Calculated properties

| Formula | Symmetry | Case | Method | Remark | Result |
|---|---|---|---|---|---|
| Th2Hf3 | Pbcm, orthorhombic | - | DFT (r2SCAN) | - | total magnetic moment per atom 0.00 Bohr magnetons per atom |
| Sc15Zr21B4C36 | Cm, monoclinic | - | DFT (r2SCAN) | - | shear elastic modulus 84 GPa; Young's modulus 219 GPa |
| Y10Rh3Pd27 | I4/m, tetragonal | - | DFT (r2SCAN) | - | largest local moment 0.47 Bohr magnetons; saturation magnetic polarisation J_s 0.03 T; magnitude of the spin polarization at the Fermi level 21 %; magnetic energy difference ΔE = E_other − E_FM (lowest-energy other order) 5 meV per magnetic atom |
| Pt4InGe3 | Cmc2_1, orthorhombic | - | DFT (r2SCAN) | - | volume 17.1 Å3/atom |
| LaCu3 | R-3m, rhombohedral | (01-12) facet | r2SCAN+rVV10 | - | surface energy per unit area 1.29 J/m^2 |
| Mg2ReN3 | C2/m, monoclinic | - | DFT (r2SCAN) | - | shear elastic modulus 145 GPa; Young's modulus 351 GPa |
| InAsO4 | Cmcm | - | r2SCAN+rVV10, averaged at 300 K | - | average hole effective mass 1.91 m_0 |
| Sc8ThN9 | P-31m | - | DFT (r2SCAN) | - | formation energy per atom -2.06 eV/atom |
| Cu2ReBr6 | P-3, trigonal | - | hybrid DFT (HSE06) | - | theoretical VBM–CBM gap 1.90 eV |
| LaCo3Ni2 | P6/mmm, hexagonal | - | DFT (r2SCAN) | - | volume 14.3 Å3/atom |
| Ni2PdTe2 | P2_1/m, monoclinic | - | DFT (r2SCAN) | - | total magnetic moment per atom 0.00 Bohr magnetons per atom |
| ordered Cd0.8Zn0.2Te | R3m, rhombohedral | - | r2SCAN+rVV10 | - | formation energy per atom -0.51 eV/atom |
| Ta4Rh7Pt9 | P4/mmm, tetragonal | - | DFT (r2SCAN) | the magnetic order is undecided | largest local moment 0.17 Bohr magnetons; saturation magnetic polarisation J_s 0.02 T; magnitude of the spin polarization at the Fermi level 5 %; magnetic energy difference ΔE = E_other − E_FM (lowest-energy other order) 1 meV per magnetic atom |
| Ta11Se2S3 | P21/m | - | r2SCAN+rVV10 | - | volume 17.3 Å3/atom |
| CaScHf3N5 | C2/m | - | DFT (PBEsol) | - | total magnetic moment per atom 0.00 Bohr magnetons per atom |
| ordered Sr0.8Ca0.2O | P3m1, trigonal | - | DFT (r2SCAN) | - | total magnetic moment per atom 0.00 Bohr magnetons per atom |
| ordered Cs2In1.5Al0.5SiP4 | I222, orthorhombic | - | r2SCAN+rVV10 | - | bulk elastic modulus 31 GPa |
| BeAl2SeS3 | Pnma, orthorhombic | - | HSE06+D3 | - | total magnetic moment per atom 0.00 Bohr magnetons per atom |
| SrGa2Te4 | P4/nbm, tetragonal | - | r2SCAN+rVV10 | - | crystal density 5.37 g/cm^3; formation energy with respect to competing phases -20 meV atom⁻¹; crystal binding energy relative to isolated atoms 3.45 eV/atom |
| Cu2BeSiTe4 | Pmn2_1, orthorhombic | - | r2SCAN+rVV10 | - | formation energy per atom -0.17 eV/atom |
| t-BaSnF4 | - | - | r2SCAN+rVV10 | - | E_ST(h⁺) 1.19 eV; self-trapped hole level depth 2.72 eV; activation energy for hole hopping 0.20 eV |
| ZnInS2Cl | I-4, tetragonal | Li-for-Zn substitution | r2SCAN, against HSE06's band edges | - | dopant acceptor level above the VBM 0.69 eV; deepest defect level measured from the nearest band edge 0.69 eV |
| Ni5GeB2 | I4/mcm | - | DFT (r2SCAN) | - | bulk elastic modulus 201 GPa |
| NiGaSb | R-3m, rhombohedral | - | DFT (r2SCAN) | - | bulk elastic modulus 101 GPa |
| Ni2RuSi3 | Pmm2, orthorhombic | - | DFT (r2SCAN) | - | formation energy per atom -0.44 eV/atom |
| LiMgTaO4 | P4_122, tetragonal | - | G0W0 with spin-orbit coupling | - | theoretical VBM–CBM gap 7.08 eV |
| Sr2C3 | I-43d | - | DFT (r2SCAN) | - | theoretical VBM–CBM gap 0.00 eV |
| BaAuSi | P63/mmc | (10-13) surface | DFT (r2SCAN) | - | surface energy per unit area 0.74 J/m^2 |
| Y3NiSi3 | Imm2, orthorhombic | - | DFT (r2SCAN) | the magnetic order is undecided | largest local moment 0.11 Bohr magnetons; saturation magnetic polarisation J_s 0.06 T; magnitude of the spin polarization at the Fermi level 20 % |
| Sc2BeAs | Pmmn, orthorhombic | - | DFT (PBEsol) | - | total magnetic moment per atom 0.00 Bohr magnetons per atom |
| LaIrO3 | Pnma, orthorhombic | - | DFT (r2SCAN) | - | volume 12.7 Å3/atom |
| YSc2SbO7 | Cmcm, orthorhombic | - | hybrid DFT (HSE06) | - | theoretical min. direct gap 5.61 eV; theoretical E_g^SOC 5.35 eV |